Simulation summary

Task: estimate the HSE06 hybrid DFT result for the Mg_Ga–Zn_Ga complex in wurtzite gallium(III) nitride (space group P63mc) (lowest-energy structure taken separately for each charge) (remark: the pair may not be bound; its two charges lie on unlike sites or axes; not checked against measurements).
Answer: double acceptor level (-2/-1) above E_v 1.06 eV, pressure coefficient of ε(-1/-2) − E_V 3 meV/GPa and pressure coefficient of the energy separation from the (-1/-2) level up to the CBM 35 meV/GPa

Q: What does HSE06 ΔSCF on r²SCAN+rVV10 geometries give for a C atom (in C4H9S; bonded to 2 H and 2 C; 2.7 Å above the adsorbate-free surface's top heavy atom) of reacted BuSH (split into C4H9S (on Zr) and H (on O)) on bare monoclinic ZrO2(-111) (coverage 0.75 per nm²) (remark: its lab check passed, but had no case like this; other products may be lower)?
A: The BE(C 1s) relative to E_vac of the surface prior to adsorption (single-line experimental calibration) is 289.74 eV.

Task: estimate the PBEsol on HSE06 geometries result for Mg on B's site next to a vacancy of N in BN (space group F-43m) (charge -1, spin 1/2, about Cs symmetry, nucleus: B with 3 N at 1.54 to 1.55 Å, with the most spin).
Answer: a_iso(¹¹B) 210 MHz, A_dip(¹¹B) (A∥ = A_iso + 2A_dip) 36.1 MHz, ¹¹B nuclear quadrupole coupling eQV_zz/h -0.97 MHz and spin density integrated over the atom's Voronoi cell 0.482 electrons

Task: estimate the r2SCAN meta-GGA result for Ga on In's site next to interstitial O in bixbyite In2O3 (space group Ia-3) (in its lowest form at each charge) (remark: not checked against measurements).
Answer: minimum eigenvalue of the elastic dipole tensor P(q = +2), electron chemical potential at the VBM (positive for a defect that expands the host) 2.3 eV, middle of the three eigenvalues of the elastic dipole P, charge state q = +2, Fermi level pinned at the VBM, P > 0 for expansion 4.5 eV and maximum principal elastic dipole, charge +2, E_F − E_VBM = 0 (positive for expansion) 13.9 eV

Task: estimate the DD-RSH-CAM result for vanadium (V, which isn't a vacancy) on Al's site in Al2SbAs (space group P-4m2) (an ordered alloy).
Answer: nearest-neighbour distance d_NN of V (neighbour: As), charge 0 2.53 Å, magnitude of the V displacement from its lattice site for defect charge 0 0.09 Å, nearest-neighbour distance d_NN of V (neighbour: As), charge -1 2.57 Å and magnitude of the V displacement from its lattice site for defect charge -1 0.28 Å

Task: estimate the LAK on r²SCAN geometries result for an O atom (bonded to 4 In; 3.18 Å from the defect) at an O vacancy holding one H (charge +1; as H on metal; the missing O was bonded to 3 In; nearest metals In at 1.9 Å, In at 2.0 Å, In at 2.1 Å, In at 3.6 Å and In at 3.7 Å) in a-In-Zn-O (cation ratio In:Zn = 5:1) (remark: such values missed their lab check; a learned potential made the glass; the sign means little, as η is near 1).
Answer: C_Q(¹⁷O) -1.75 MHz

Task: estimate the r²SCAN+rVV10 result for a zero-bias junction of FE Hf0.5Zr0.5O2(001) (Pca2_1) with Ti-terminated TiN(111) on both sides (8 cation planes thick, ordered alloy, rock-salt TiN strained to fit the film, abrupt single-domain model, polarization counted from cubic fluorite, polarized from bottom to top, with one O vacancy in the outermost layer at the bottom interface, one per 79 Å², neutral cell, planes counted from the interface that the polarization points away from) (remark: not checked against measurements; the film became distorted at an interface).
Answer: energy shift of the bands in cation layer 1 upon defect formation (E_F set to zero) 0.06 eV, energy shift of the bands in cation layer 2 upon defect formation (E_F set to zero) -0.06 eV, energy shift of the bands in cation layer 3 upon defect formation (E_F set to zero) -0.04 eV, energy shift of the bands in cation layer 4 upon defect formation (E_F set to zero) -0.03 eV and energy shift of the bands in cation layer 5 upon defect formation (E_F set to zero) -0.03 eV

Q: What does PBEsol on r²SCAN geometries give for vacancy-mediated palladium diffusion in niobium diboride (space group P6/mmm) (occupying the Nb lattice site, associated with a missing Nb atom) (remark: not checked against measurements)?
A: The solute–vacancy binding enthalpy at 0 K (positive when the pair is bound) is 0.10 eV.